Simulation summary

Y,Ga-codoped polar orthorhombic (Pca2_1) Hf$_{0.5}$Zr$_{0.5}$O$_{2}$ with Y on 3.12% and Ga on 3.12% of the cation sites and compensating vacancies on 1.56% of the O sites, fully relaxed (zero stress), one Hf$_{15}$Zr$_{15}$YGaO$_{63}$ SQS realization, single ferroelectric domain, Voigt axes 1 ∥ long lattice vector and 3 ∥ P counted from fluorite by r²SCAN (remark: not checked against measurements) → piezoelectric tensor element e33 -1.14 C/m2, piezoelectric tensor element e31 -1.61 C/m2, piezoelectric tensor element e32 -1.46 C/m2, piezoelectric tensor element e15 -0.22 C/m2, piezoelectric tensor element e24 0.71 C/m2
wurtzite-type AlN with indium on 25% of the cation sites, segregated to every second (0001) plane, Al$_{36}$In$_{12}$N$_{48}$ supercell, zero stress, monodomain by r²SCAN (remark: not checked against measurements) → piezoelectric tensor element e33 1.14 C/m2, piezoelectric tensor element e31 -0.53 C/m2, piezoelectric tensor element e15 -0.37 C/m2, effective thin-film piezoelectric coefficient e$_{31}$,f -0.86 C/m2
Yb-doped polar orthorhombic ZrO$_{2}$ (Pca2₁) with Yb on 6.25% of cation sites and charge-compensating vacancies on 1.56% of O sites, fully relaxed (zero stress), one Zr$_{30}$Yb$_{2}$O$_{63}$ SQS realization, single ferroelectric domain, Voigt axes 1 ∥ long lattice vector and 3 ∥ P counted from fluorite by r²SCAN+rVV10 (remark: not checked against measurements) → piezoelectric tensor element e33 -1.45 C/m2, piezoelectric tensor element e31 -1.23 C/m2, piezoelectric tensor element e32 -1.75 C/m2, piezoelectric tensor element e15 -0.17 C/m2, piezoelectric tensor element e24 0.71 C/m2
w-ZnO:Be with Be at 41.7% of cation sites, zero stress, single Zn$_{28}$Be$_{20}$O$_{48}$ SQS, monodomain state by GGA-PBEsol (remark: not checked against measurements) → piezoelectric tensor element e33 0.82 C/m2, piezoelectric tensor element e31 -0.52 C/m2, piezoelectric tensor element e15 -0.35 C/m2, effective thin-film piezoelectric coefficient e$_{31}$,f -0.86 C/m2
La,Si-codoped polar orthorhombic (Pca2_1) ZrO$_{2}$ with La on 6.25% and Si on 3.12% of the cation sites and compensating vacancies on 1.56% of the O sites, fully relaxed (zero stress), one Zr$_{29}$La$_{2}$SiO$_{63}$ SQS realization, single ferroelectric domain, Voigt axes 1 ∥ long lattice vector and 3 ∥ P counted from fluorite by HSE (remark: not checked against measurements; the polar phase is strongly distorted) → piezoelectric tensor element e33 -1.03 C/m2, piezoelectric tensor element e31 -1.51 C/m2, piezoelectric tensor element e32 -1.54 C/m2, piezoelectric tensor element e15 0.06 C/m2, piezoelectric tensor element e24 0.96 C/m2
HfO$_{2}$:Si (Pca2₁, Si on 6.25% of cation sites), Hf$_{30}$Si$_{2}$O$_{64}$ SQS (one configuration), (001) film, in-plane strain -1% biaxial, single domain, long axis labelled 1, polarization axis labelled 3 with its sense taken from the fluorite parent by r²SCAN (remark: not checked against measurements) → piezoelectric tensor element e33 -1.68 C/m2, piezoelectric tensor element e31 -2.51 C/m2, piezoelectric tensor element e32 -1.66 C/m2, piezoelectric tensor element e15 -0.57 C/m2, piezoelectric tensor element e24 0.84 C/m2
w-GaN:Nd with Nd at 4.17% of cation sites, zero stress, single Ga$_{46}$Nd$_{2}$N$_{48}$ SQS, monodomain state by GGA-PBEsol (remark: not checked against measurements) → piezoelectric tensor element e33 0.82 C/m2, piezoelectric tensor element e31 -0.44 C/m2, piezoelectric tensor element e15 -0.32 C/m2, effective thin-film piezoelectric coefficient e$_{31}$,f -0.67 C/m2
polar orthorhombic (Pca21) ZrO2 with La on 6.25% of the cation sites and Ta on 6.25% of the cation sites, (001) film at 0% biaxial strain, one quasi-random Zr28La2Ta2O64 cell, single domain, axis 1 the long one and 3 along the polarization as counted from fluorite by r²SCAN (remark: not checked against measurements) → piezoelectric tensor element e33 -1.69 C/m2, piezoelectric tensor element e31 -2.31 C/m2, piezoelectric tensor element e32 -1.86 C/m2, piezoelectric tensor element e15 -0.34 C/m2, piezoelectric tensor element e24 0.78 C/m2
wurtzite GaN with Mg on 25% of the cation sites and Nb on 12.5% of the cation sites, stress-free, one quasi-random Ga30Mg12Nb6N48 cell, single domain by r²SCAN+rVV10 (remark: not checked against measurements) → piezoelectric tensor element e33 1.28 C/m2, piezoelectric tensor element e31 -0.42 C/m2, piezoelectric tensor element e15 -0.25 C/m2, effective thin-film piezoelectric coefficient e$_{31}$,f -0.92 C/m2
w-AlN:Lu with Lu at 50% of cation sites, zero stress, single Al$_{24}$Lu$_{24}$N$_{48}$ SQS, monodomain state by GGA-PBEsol (remark: not checked against measurements) → piezoelectric tensor element e33 2.83 C/m2, piezoelectric tensor element e31 -0.77 C/m2, piezoelectric tensor element e15 -0.18 C/m2, effective thin-film piezoelectric coefficient e$_{31}$,f -3.09 C/m2
polar orthorhombic (Pca21) Hf0.5Zr0.5O2 with Sr on 3.12% of the cation sites and compensating vacancies on 1.56% of the O sites, (111) film at +2% biaxial strain, one quasi-random Zr16Hf15SrO63 cell, single domain, axis 1 the long one and 3 along the polarization as counted from fluorite by DFT-LDA (remark: not checked against measurements) → piezoelectric tensor element e33 -1.35 C/m2, piezoelectric tensor element e31 -1.30 C/m2, piezoelectric tensor element e32 -1.64 C/m2, piezoelectric tensor element e15 -0.22 C/m2, piezoelectric tensor element e24 0.74 C/m2
hafnium-doped wurtzite Al$_{0.75}$Sc$_{0.25}$N (6.25% of the cation sites) with 2.08% compensating cation vacancies, zero stress, single Al$_{32}$Sc$_{12}$Hf$_{3}$N$_{48}$ SQS, monodomain state by GGA-PBEsol (remark: not checked against measurements) → piezoelectric tensor element e33 2.93 C/m2, piezoelectric tensor element e31 -0.71 C/m2, piezoelectric tensor element e15 -0.22 C/m2, effective thin-film piezoelectric coefficient e$_{31}$,f -2.64 C/m2